Calculated properties

When Ga2Zn2Y (I4/mmm, no. 139) is calculated with vdW-DF3-opt2 (remark: doubtful: it includes the strain energy of another functional's geometry), the heat of formation is -0.44 eV/atom. When SnAu3In (Pmmn, no. 59) is calculated with r2SCAN, the heat of formation is -0.14 eV/atom.